Q: What does r²SCAN+rVV10 give for wurtzite-phase ZnO in which sulfur occupies 8.33% of the anion positions (Zn₄₈O₄₄S₄ cell at its equilibrium lattice parameters)?
A: The average Bader charge of Zn is 1.26 e, the average Bader charge of O is -1.29 e and the average Bader charge of S is -1.01 e.

Task: estimate the r²SCAN+rVV10 result for zinc blende ZnO with Ga on 12.5% of the cation sites and compensating vacancies on 6.25% of the cation sites (stress-free, one quasi-random Zn39Ga6O48 cell).
Answer: average Bader charge of Zn 1.29 e, average Bader charge of Ga 1.91 e and average Bader charge of O -1.28 e

Task: estimate the r²SCAN+rVV10 result for zinc blende ZnS (at zero stress).
Answer: average Bader charge of Zn 0.97 e and average Bader charge of S -0.97 e

Task: estimate the r²SCAN+rVV10 result for Sc-doped layered hexagonal Zn₀.₆₇Mg₀.₃₃O with charge-compensating cation vacancies (Sc on 4.17%, vacancies on 2.08% of cation sites), layers held flat (zero stress, one Zn₂₉Mg₁₆Sc₂O₄₈ special quasirandom structure (SQS)).
Answer: average Bader charge of Zn 1.30 e, average Bader charge of Mg 1.74 e, average Bader charge of Sc 2.05 e and average Bader charge of O -1.45 e

Task: estimate the r²SCAN+rVV10 result for B1-phase ZnO with Ga occupying 4.17% of the cation sites and 2.08% of the cation sites vacant for charge compensation (zero stress, one Zn₄₅Ga₂O₄₈ special quasirandom structure (SQS)).
Answer: average Bader charge of Zn 1.34 e, average Bader charge of Ga 1.96 e and average Bader charge of O -1.34 e

Task: estimate the r²SCAN+rVV10 result for halite-type ZnS with magnesium replacing 25% of the host cations (zero stress, one Zn₃₆Mg₁₂S₄₈ special quasirandom structure (SQS)).
Answer: average Bader charge of Zn 1.05 e, average Bader charge of Mg 1.70 e and average Bader charge of S -1.21 e

Task: estimate the r²SCAN+rVV10 result for B1-phase ZnO with Hf occupying 2.08% of the cation sites and 2.08% of the cation sites vacant for charge compensation (zero stress, one Zn₄₆HfO₄₈ special quasirandom structure (SQS)).
Answer: average Bader charge of Zn 1.34 e, average Bader charge of Hf 2.67 e and average Bader charge of O -1.34 e